bixbyite indium oxide (Ia3̄), In-site vacancy (VIn), charge +2, spin 3/2, on the In site with 6 O at a mean 2.19 Å, about C2 symmetry, nucleus: In with 6 O at 2.13 to 2.23 Å, 2.18 Å from the atom with the most spin, mean of 2 alike
functional: PBEsol on HSE06 geometries
remark: a lower, rearranged state exists; the state is in doubt; the ground state is unsure; not a gapped ground state in this method
indium-115 quadrupole coupling constant eQV_zz/h: 150 MHz
spin density integrated over the atom's Voronoi cell: -0.006 electrons